Calculated properties

fluorinated β-Ga2O3(010), θ(F) = 11.6 nm⁻², top Ga atom (originally bonded to 3 F and 2 O) carrying 1 HCOO (the surface has 1 F fewer), surface area of 1.37 nm² per cell
functional: r2SCAN+rVV10
remark: the surface is metastable, as it has a lower form
net Bader charge on the Ga atom: 2.12 e
overall QTAIM (Bader) charge of the ligands: -0.62 e
Δz of the Ga atom (positive outward): 0.16 Å
shortest Ga-surface bond distance, d_min: 1.91 Å
number of surface bonds retained by the Ga atom: 5